DFT results

## La-doped m-Hf0.5Zr0.5O2 (P21/c), 6.25 cat% La, with 1.56% compensating O vacancies, clamped to the polar phase's (001) plane at +3% biaxial strain, in its own lowest orientation, one quasi-random Hf15Zr15La2O63 cell
HSE06 on r2SCAN+rVV10 geometries results
remark: not checked against measurements
HOMO offset relative to the polar Pca2_1 film, with levels aligned at the anions: 0.04 eV
ΔE_CBM vs polar Pca21 film (anion alignment): 0.15 eV

## CH2CHCHCHCHCH on Cu(111)
optB88-vdW//rev-vdW-DF2 results
remark: the same calculation in rev-vdW-DF2 missed its lab check
ΔE_form (ref. CH4(g) and H2(g)): 6.89 eV

## methylated a-SiO2 (SiOCH model) with 2.8 Si-CH3 and 1.4 OH per nm², pentakis(dimethylamido)tantalum adsorbed on a full inhibitor layer of (dimethylamino)trimethylsilane (bound by SiMe3(NMe2) + H* → SiC3H9* + C2H7N; 0.7 per nm²), 1.45 nm² cell
HSE06-D3(BJ)//r2SCAN+rVV10 results
remark: not checked against measurements; one patch of a glass that a learned potential made; the slab may have a lower form
adsorption energy for molecular (undissociated) adsorption, negative if favorable: -0.90 eV

## substitutional OH on the S site in a freestanding 2H-MoS2 monolayer
HSE06 hybrid DFT results
remark: not checked against measurements
formation energy when neutral (from O2 gas, H2 gas and α-S): -0.16 eV

## amorphous Si3N4 with 4.3 NH2 and 4.3 NH per nm², RuO4 adsorbed on a full inhibitor layer of HCOOH (bound by HCOOH + NH2* → CHO2* + NH3; 4.3 per nm²), 1.16 nm² cell, gas at 10 Pa
transition-state theory on optB88-vdW//r2SCAN+rVV10 results
remark: not checked against measurements; one patch of a glass that a learned potential made; the slab has a lower form; with estimated vibrations
log10 θ_mol,eq (fractional, non-reactive) at 250 °C: -6.5

## SiF3N(CH3)2* → N(CH3)2* + SiF3* on hex. MoSi2(10-11) (Si-term.)
rev-vdW-DF2 results
remark: this method missed its lab check; the saddle is mainly another motion than the bond's breaking
activation energy from the adsorbed reactant: 0.52 eV
ETS − E(gas-phase reactant): 0.00 eV

## gaseous SiOI⁺, singlet, cation of: iodooxosilicon
ωB97X-D3(BJ) results
ZPVE: 0.132 eV

## H-free amorphous silicon oxycarbide with 9 at.% C (Si42C10O64 model), one NH3 molecule
transition-state theory on r2SCAN+rVV10 results
remark: not checked against measurements; the glass is a bond-switching model; for the intact gas, which may also react with the glass; uncertain by an order of magnitude or more; a real film may be far more permeable; in some cells a lower path may be missing
log10 P (P in mol m⁻¹ s⁻¹ Pa⁻¹, dilute gas, 200 °C, median of 5 cells): -18.7
log10 P (P in mol m⁻¹ s⁻¹ Pa⁻¹, dilute gas, 400 °C, median of 5 cells): -17.6
log10 P (P in mol m⁻¹ s⁻¹ Pa⁻¹, dilute gas, 900 °C, median of 5 cells): -16.3

## the reaction HCl* → Cl* + H* on Al-terminated θ-CuAl2(001) precovered with 9.6 Cl per nm², 1.46 nm² cell
rev-vdW-DF2 results
remark: the layer has a lower arrangement that the search missed; the surface itself rearranges; may include a further rebuilding of the surface
Cl-H separation at the saddle point for the dissociating bond: 1.46 angstrom
imaginary frequency of the transition state (magnitude, rigid slab): 515 1/cm
ΔZPE‡ (forward): -0.09 eV

## TiN (space group Fm-3m), randomly placed Ti vacancies, 5.8 per 100 lattice sites, or 12% of the Ti sites, atoms at rest, averaged over directions
PBEsol + Kubo-Greenwood results
remark: not checked against measurements
residual (zero-temperature) resistivity: 62.1 uOhm cm
residual electrical resistivity normalized by defect concentration: 11 μΩ cm per % of sites

## amorphous In-Zn mixed oxide with a molar In-to-Zn ratio of 1:1, In atom (bonded to 5 O and 1 H; to 6 O without the defect; 2.12 Å from the defect) at an O vacancy holding one H (charge +1; as H on metal; the missing O was bonded to 2 In and 1 Zn; nearest metals Zn at 1.9 Å, In at 1.9 Å, In at 2.1 Å, Zn at 3.4 Å and Zn at 3.5 Å)
LAK on r2SCAN geometries results
remark: such values missed their lab check, which had only other elements; a learned potential made the glass
C_Q(¹¹⁵In): 256 MHz

## a-InGaZnO (In:Ga:Zn = 1:1:2), Ga atom (bonded to 4 O; 3.74 Å from the defect) at interstitial H (charge -1; as H on metal; nearest metals Ga at 1.6 Å, Zn at 2.1 Å, Ga at 2.6 Å, Zn at 2.7 Å and Ga at 3.1 Å)
HSE06 on r2SCAN geometries results
remark: such values missed their lab check; a learned potential made the glass; usually not the lowest form at this charge
⁷¹Ga quadrupolar coupling constant C_Q: 14.6 MHz

## decomposition of CH3OH* to CH2OH* + H* over Mo(110) in the presence of coadsorbed cyclopentadienyl (Cp) at 2.3 nm⁻², 1.75 nm² cell
r2SCAN+rVV10//rev-vdW-DF2 results
remark: not checked against measurements
reaction energy E_rxn, non-interacting separate adsorbates: -0.65 eV

## a-InGaZnO4 (low density, 5.53 g/cc), O atom (neighbours Zn at 1.86 Å (which has 3 O), In at 2.03 Å (4 O), In at 2.19 Å (6 O); 2.82 Å from the defect) at an O vacancy (charge +2; the missing O was bonded to 2 In and 1 Ga; nearest metals In at 2.4 Å, In at 2.5 Å, Ga at 2.9 Å, Ga at 3.0 Å and Zn at 3.1 Å), 1 eV broadening, energy scale calibrated to ZnO's measured peak
LAK with a full core hole on r2SCAN geometries results
remark: not checked against measurements; a learned potential made the glass
σ_peak (O K-edge absorption, 1st of 3 peaks): 0.40 Mb
cross section at the 2nd of 3 maxima in the O K-edge NEXAFS: 0.89 Mb
O K-edge XAS peak height (absolute cross section, 3rd of 3 peaks): 0.41 Mb

## the gas-phase ion-pair formation e⁻ + SnH2Me2 → SnH2Me⁺ + CH3⁻ + e⁻
B2GP-PLYP-D3(BJ)//ωB97X-D3(BJ) results
remark: not checked against measurements
Eth (thermochemical, 0 K): 10.02 eV

## metal-ferroelectric-metal stack of (001)-oriented P4mm BaTiO3 and Au(001) electrodes at zero bias, 17 cation planes thick, ending in BaO, fcc Au strained to fit the film, abrupt single-domain model, planes counted from the interface that the polarization points away from
r2SCAN+rVV10 results
remark: not checked against measurements
out-of-plane polar cation–anion displacement in cation layer 13: 0.09 angstrom
out-of-plane polar cation–anion displacement in cation layer 14: 0.11 angstrom
out-of-plane polar cation–anion displacement in cation layer 15: 0.10 angstrom
out-of-plane polar cation–anion displacement in cation layer 16: 0.11 angstrom
out-of-plane polar cation–anion displacement in cation layer 17: 0.12 angstrom

## Ru(0001), with a quarter layer of O in hcp hollows (2×2), surface Ru atom (bonded to 9 Ru, and to O of the adsorbate; 1.2 Å below the adsorbate-free surface's top heavy atom) beside intact adsorbed BuOH, coverage 0.99 per nm²
RPBE ΔSCF on r2SCAN+rVV10 geometries results
remark: its lab check passed, but had no case like this
Fermi-referenced Ru 3d5/2 XPS binding energy calibrated to a single measured peak: 279.70 eV
Ru 3d5/2 BE shift from the substrate signal: -0.29 eV

## zincblende Ge0.5Si0.5, vanadium on the Ge site
r2SCAN meta-GGA results
N_unpaired (q = -1): 2
on-site magnetic moment of V in the -1 charge state, integrated over the PAW sphere: 1.82 Bohr magnetons

## process IrCl2Br2(g) + e⁻ → IrCl2Br(g) + Br⁺(g) + 2e⁻
ωB97M-V//ωB97X-D3(BJ) results
remark: not checked against measurements; a ground state's spin is unsure
Eth (thermochemical, 0 K): 13.29 eV

## the gas-phase dissociative ionization e⁻ + Si(SiH3)Cl2 → Si(SiH3)Cl + Cl⁺ + 2 e⁻
r2SCAN-D4//ωB97X-D3(BJ) results
remark: not checked against measurements
Eth (thermochemical, 0 K): 16.90 eV

## NiCp adsorbed on Al/Ni-terminated NiAl(110) precovered with 12.2 Al per nm², 1.64 nm² cell
r2SCAN+rVV10//rev-vdW-DF2 results
remark: the same calculation in rev-vdW-DF2 missed its lab check on clean surfaces
formation energy, ΔE_form, using solid Ni, CH4 gas and H2 gas as references: 4.44 eV

## sinoite (Si2N2O), H–Al complex (H_i–Al_Si), charge +1, spin 1/2, about C1 symmetry, nucleus: N with 2 Si at 1.77 Å and 1 Al at 1.88 Å, with the most spin
DD-PBE0 on HSE06 geometries results
¹⁴N isotropic hyperfine coupling constant: 25.8 MHz
b(¹⁴N) in A∥ = a + 2b: 37.9 MHz
e²Qq/h (¹⁴N): 4.95 MHz
Voronoi spin population of the atom: 0.808 electrons

## second intermediate in the H3PO4-assisted hydrolysis of the Si–N bond of Si(NH2)2F-NH2 (silicon nitride cluster model) in aqueous solution, 3 further explicit waters, etchant at 1 mol/L, associative path; at this point: adduct
ωB97M-V/SMD//B3LYP-D4 results
Si(central)–N(leaving) Wiberg index: 0.88
q_IAO(central Si): 1.83 e
charge of the departing N atom in the intrinsic atomic orbital basis: -1.03 e
Si–O Wiberg index for the newly created bond: 0.40

## a 3-atom Rh cluster on bare α-MoO3(010), lowest form found, unreacted with the surface
r2SCAN+rVV10 results
remark: this method missed its lab check; an atom lies within the surface
energy to remove one atom from the cluster as an isolated adatom: 0.33 eV

## gas-phase dissociative electron attachment e⁻ + GaF3(OMe2) → GaF2(OMe2)⁻ (as loosely held pieces) + F
B2GP-PLYP-D3(BJ)//ωB97X-D3(BJ) results
remark: not checked against measurements
Eth (thermochemical, 0 K): 3.33 eV

## Al(CH3)Cl2* → AlCl2* + CH3* on Ni(111)
harmonic transition-state theory on RPBE//rev-vdW-DF2 results
remark: no saddle, as the path falls straight to the products
log10 of the backward rate constant in site⁻¹ s⁻¹ at 300 °C and unit coverages: 9.3
reactive sticking coefficient at 300 °C (log10): -3.0

## neutral H atom interacting with a neutral Pd atom in vacuum, lowest electronic state found, classical scattering by the repulsive part of the potential, by centre-of-mass energy
scalar-relativistic CCSD(T) results
remark: not checked against measurements
diffusion cross-section Q⁽¹⁾ at E = 100 eV: 1.02 Å²
diffusion cross-section Q⁽¹⁾ at E = 300 eV: 0.510 Å²
diffusion cross-section Q⁽¹⁾ at E = 1000 eV: 0.184 Å²
diffusion cross-section Q⁽¹⁾ at E = 3000 eV: 0.0588 Å²

## 3C-SiC, interstitial C (C_i), 3C polytype, charge 0, spin 1, about D2d symmetry, nucleus: C with 4 Si at 1.85 to 1.90 Å, 2.75 Å from the atom with the most spin, mean of 8 alike
r2SCAN on HSE06 geometries results
Voronoi spin population of the atom: 0.030 electrons

## H/Si(001)-(2×1) with ε∥ = −1.5%, reaction PH3(g) + H* → PH2* + H2(g) (exchange with a surface group; the two bonds swap partners) at a surface Si atom, 2.29 nm² cell
r2SCAN+rVV10 results
transition-state interatomic distance of the P–Si bond made in the reaction: 2.37 angstrom
d(H–H) at the TS (bond formed): 1.23 angstrom
R(P-H) in the transition-state geometry, bond broken: 1.55 angstrom
R(Si-H) in the transition-state geometry, bond broken: 1.78 angstrom
lower bound on the magnitude of the imaginary frequency at the transition state: 1392 1/cm

## surface reaction Al(CH3CH(CH2)CH3)Cl(ads) → AlCl(ads) + CH3CH(CH2)CH3(ads) on aluminum-terminated Al3Ti(110)
rev-vdW-DF2 results
remark: this method puts whole depositions too far uphill
reaction energy E_rxn, non-interacting separate adsorbates: 0.49 eV

## Ir(111)-(2×2)-O (θ = 1/4, fcc sites), Si atom (in SiH2; bonded to 2 H, and to O and Ir of the surface) of reacted SiH4 (split into SiH2 (on Ir and O) and 2 × H (on Ir)), coverage 0.98 per nm²
r2SCAN on r2SCAN+rVV10 geometries results
remark: other products may be lower
Bader atomic charge q(Si) in the electronic ground state: 2.62 e
Bader charge on core-ionised Si, counting the hole's positive charge: 1.74 e
gain in QTAIM electron population of the adsorbate due to the core hole (exaggerates the charge transfer): 1.20

## HCOOH* + Cl* → HCOO* + HCl* on Rh(111) (6.0 Cl/nm² precoverage), 1.01 nm² cell
rev-vdW-DF2 results
remark: this method missed its lab check on clean surfaces' barriers
ΔE‡ from the separately adsorbed reactants: 0.87 eV
reverse barrier referenced to the products adsorbed separately: 0.45 eV
change in transition-state energy from the clean surface, with both energies relative to the gas: 0.55 eV